Calculated properties

| Compound | Case | Theory | Remark | Result |
|---|---|---|---|---|
| SiH4* → SiH3* + H* on F-precovered, Si-terminated tetragonal MoSi2(112) (9.7 F/nm²) | 1.24 nm² surface supercell | harmonic transition-state theory on RPBE//rev-vdW-DF2 | the barrier may be too high, as the path starts above the reactants' lowest state; the surface itself rearranges; the layer rearranges into a higher form than its reference, and a lower one may exist; may include a further rebuilding of the surface | log10(s_r) at 300 °C, with s_r the reactive sticking coefficient without blocking by the layer -15.2 |
| reaction AlH3(N(CH3)3)* → AlH2(N(CH3)3)* + H* on Al/Ni-terminated NiAl(110) precovered with 3.0 (EtCp) per nm² | 1.64 nm² surface supercell | harmonic transition-state theory on rev-vdW-DF2 | this method missed its lab check on clean surfaces' barriers; any barrier to entering the layer is left out; may be too fast, as any rise to the separated fragments isn't counted | log10(s_r) at 300 °C, with s_r the reactive sticking coefficient without blocking by the layer 0.0 |
| the reaction CH3CH2OH* → CH3CHOH* + H* on Ir(111) precovered with 2.9 PF3 per nm² | 1.03 nm² cell | harmonic transition-state theory on rev-vdW-DF2 | this method missed its lab check on clean surfaces' barriers; any barrier to entering the layer is left out | log10(s_r) at 300 °C, with s_r the reactive sticking coefficient without blocking by the layer -1.6 |
| reaction Cu(P(CH3)3)(acac)* → Cu(CH3C(O)CHC(CH2)O)(P(CH3)3)* + H* on Al-terminated θ-CuAl2(001) precovered with 5.5 CH3 per nm² | 1.83 nm² cell, acac: acetylacetonate | harmonic transition-state theory on optB88-vdW//rev-vdW-DF2 | the same calculation in rev-vdW-DF2 missed its lab check on clean surfaces' barriers; the surface itself rearranges; the layer rearranges into a higher form than its reference, and a lower one may exist; may be too fast, as any rise to the separated fragments isn't counted | log10(s_r) at 300 °C, with s_r the reactive sticking coefficient without blocking by the layer 0.0 |
| the reaction Pt(CH3)2(CO)2* → Pt(CH2)(CH3)(CO)2* + H* on Si-terminated PtSi(011) (axes b < a < c) precovered with 2.5 H per nm² | 1.58 nm² cell | harmonic transition-state theory on r2SCAN+rVV10//rev-vdW-DF2 | the same calculation in rev-vdW-DF2 missed its lab check on clean surfaces' barriers; may be too fast, as any rise to the separated fragments isn't counted | log10(s_r) at 300 °C, with s_r the reactive sticking coefficient without blocking by the layer -2.0 |
| reaction Mo(CH2CHCH2)Cp(CO)2* → MoCp(CO)2* + CH2CHCH2* on Mo(321) precovered with 6.6 CO per nm² | 1.67 nm² surface supercell | harmonic transition-state theory on RPBE//rev-vdW-DF2 | the barrier may be far too high, as the path may not begin at the reactant's lowest pose; any barrier to entering the layer is left out; the saddle is mainly another motion than the bond's breaking; may be too fast, as any rise to the separated fragments isn't counted | log10(s_r) at 300 °C, with s_r the reactive sticking coefficient without blocking by the layer -7.4 |
| elementary step Co(CH2CHCH2)(CO)3* → Co(CO)3* + CH2CHCH2* on the Co/Si termination of CoSi(100) in the presence of 14.1 preadsorbed Si atoms/nm² | 1.56 nm² surface supercell | harmonic transition-state theory on r2SCAN+rVV10//rev-vdW-DF2 | the same calculation in rev-vdW-DF2 missed its lab check on clean surfaces' barriers; the barrier may be far too high, as the path may not begin at the reactant's lowest pose; the surface itself rearranges; the energy of spin polarization is rev-vdW-DF2's; DFT didn't follow the whole path; the slab's lower magnetic state isn't used; may be too fast, as any rise to the separated fragments isn't counted | log10 of the probability of reaction per surface impingement from the gas at 300 °C -7.1 |
| the reaction Al(CH3)Cl2* → Al(CH3)Cl* + Cl* on Al/Co-terminated CoAl(110) precovered with 13.2 Al per nm² | 0.91 nm² cell | harmonic transition-state theory on rev-vdW-DF2 | this method missed its lab check on clean surfaces' barriers; the saddle has no imaginary mode on a rigid slab; may be too fast, as any rise to the separated fragments isn't counted; a reactant or product has no intact minimum; further bonds break past the saddle | log10 of the probability of reaction per surface impingement from the gas at 300 °C 0.0 |